DFT results

| Formula | System | Theory | Remark | Result |
|---|---|---|---|---|
| reaction Ti(CH3)Cp2* → Ti(CH3)(Cp)* + (Cp)* on Al-terminated Al3Ti(110) | - | harmonic transition-state theory on rev-vdW-DF2 | this method missed its lab check on barriers; DFT didn't follow the whole path | log10 of the forward rate constant in s⁻¹ (200 °C) 0.9; log10 of the forward rate constant in s⁻¹ (300 °C) 3.2; log10 of the forward rate constant in s⁻¹ (400 °C) 4.8; log10 of the backward rate constant in s⁻¹ (300 °C, per site at unit coverages) 0.4 |
| V_O near the SiO2/Si0.75Ge0.25(110) interface, Si0.75Ge0.25 strained to Si | 5.5 Å from interface 2 in a-SiO2, coordinated by 2 Si | HSE06 | one site in one model | net spin moment (charge state 0) 0.00 μB; shortest distance across the vacancy, Si-Si (charge state 0) 2.55 Å |
| fluorinated α-Al2O3 (0001) surface with an F coverage of 10.2 nm⁻² | reaction AlCl3* → Al vacancy + AlCl3(g) at a top Al atom (originally bonded to 3 F and 3 O), for a reconstructed variant of the surface, lateral cell area 1.37 nm² | ωB97M-V//r2SCAN+rVV10 | not checked against measurements; a state may be metastable; the starting site has a lower form; the surface has many rebuilt forms, and lower ones may exist | desorption energy of the etch product 4.33 eV |
| amorphous InGaZnO4 with a low mass density of 5.53 g cm⁻³ | Ga atom (bonded to 4 O; 3.18 Å from the defect) at an O vacancy holding one H (charge -1; as H on metal; the missing O was bonded to 2 In, 1 Ga and 1 Zn; nearest metals Zn at 1.9 Å, Ga at 2.0 Å, In at 2.6 Å, In at 2.8 Å and Ga at 3.2 Å) | LAK on r2SCAN geometries | such values missed their lab check; a learned potential made the glass; metals trap two of the electrons, and in HSE06 such forms are almost never as stable as charge +1 | quadrupole coupling C_Q of ⁷¹Ga -26.4 MHz |